(101) surface of α-cristobalite SiO2 with 4.9 Q³ silanols/nm², band of the Si-O stretch of OH bonded to Si (mixed with the motion of the slab's own bonds; bend of OH bonded to Si; 7 modes per cell) at the reacting site before the step Hf-O-H* + ZrCl4 → Hf-O-ZrCl3* + HCl (earlier: HfCl4 binds at O-H and loses Cl as HCl, then H2O replaces the grafted group's Cl with OH, releasing HCl (three times)), 1.6 nm² cell by PBEsol -> mean length of the stretching bonds 1.629 Å